crystal & space group & case & theory & remark & result \\
\hline
Cu2 Si1 Te3 & Cc & tellurium-site iodine (I$_{Te}$) (site 3 of 3), 1 in every 18 substituted & PBE0-1/3 & doubtful: a hybrid seldom loses a moment, so this one has probably kept a false state from its start & calculated maximum gap around the Fermi energy 0.751 eV; calculated electronic gap between occupied and empty levels 0.000 eV; net magnetic moment of the simulation cell (spin only) 0.000 μ_B; maximum local spin moment 0.000 μ_B \\
Sr4SbBr5 & C2/m & - & HSE & - & calculated maximum gap around the Fermi energy 2.222 eV; calculated electronic gap between occupied and empty levels 2.222 eV \\
Ba1 O4 Sr1 Zn2 & Amm2 & - & HSE & - & mass density 5.931 g/cm3; mean NN distance 2.148 angstrom; unit-cell parameter a 5.902 angstrom; cell parameter along the b axis 3.409 angstrom; lattice constant c 11.68 angstrom; average bond length from Ba to its 6 closest atoms 2.726 angstrom \\
Nb2 Ta1 & Cmmm & neutral tantalum-on-niobium antisite defect (Ta$_{Nb}$) (next to 4 Nb and 4 Ta), 24-atom host supercell & r2SCAN+SOC & - & electronic density of states near the Fermi level (within about 0.4 eV) 1.325 states/eV per atom \\
In6Al7 & R-3m & neutral Al vacancy (6-fold site), 26-atom cell & mBEEF & - & electronic density of states near the Fermi level (within about 0.4 eV) 0.397 states/eV per atom \\
Br1 Cl5 Pt1 Tl2(100) slab & I4mm & 10.4 Å thick film & GGA-PBEsol & - & conduction band minimum below the vacuum level 5.35 eV \\
B1 Ca1 Cu1 N1 & P4/nmm & neutral vacancy on the copper sublattice (V$_{Cu}$), 32-atom supercell, elemental reference states & PET-OMAD-S (machine-learned potential) & - & defect formation energy 1.00 eV \\
InAl3PAs3 & Pm & neutral As vacancy (site 1 of 6), 32-atom cell, from the pure elements & rMS-RPBEl & doubtful: it includes the strain energy of another functional's geometry & defect formation energy 2.97 eV \\
VMo2CrN4 & P3m1 & - & r²SCAN & - & unit-cell parameter a 2.790 angstrom; lattice constant c 10.86 angstrom; mass density 7.957 g/cm3; mean NN distance 2.085 angstrom; minimum atomic pair distance r$_{min}$ 2.052 angstrom \\
TaWCr2 & Fm-3m & neutral Ta vacancy, 32-atom cell & BEEF-vdW & - & electronic density of states near the Fermi level (within about 0.4 eV) 0.871 states/eV per atom \\
Ga1 In3 K4 S8 & P1 & - & HSEsol & doubtful: it includes the strain energy of another functional's geometry & formation energy referenced to the Pna21 phases of KInS$_{2}$ and KGaS$_{2}$ 1.547 meV/atom \\
Co2 Mo1 Si3 & R3m & - & GGA-PBEsol & without LO-TO splitting & highest optical phonon frequency at Γ 389 cm⁻¹ \\
Ag4 Al3(010) slab & Cm & 7.4 Å thick film & r2SCAN+D3(BJ) & - & vacuum work function 4.11 eV \\
hexagonal perovskite barium nickelate(11$\bar{2}$0) slab & - & 5.6 Å thick film & GGA-PBEsol & - & conduction band minimum below the vacuum level 3.56 eV \\
Ga1 Ni1 Zn1 & P4$_{2}$/mmc & nickel-site iron (Fe$_{Ni}$), 12.5% Fe-doped & HSE & - & electronic density of states near the Fermi level (within about 0.4 eV) 0.285 states/eV per atom \\
Co3 Cu1 Ni2 S8 & R3m & neutral copper-on-nickel antisite defect (Cu$_{Ni}$) (6-fold site), 28-atom host supercell & HSEsol & - & electronic density of states near the Fermi level (within about 0.4 eV) 0.321 states/eV per atom \\